Computed values

hybrid DFT (HSE06) gives the Sr-Zr pair (SrHf–ZrHf) in baddeleyite-type HfO2 (remark: the host may rearrange around Sr_Hf–Zr_Hf(+1)) a M_tot (q = +1) of 1 μ_B.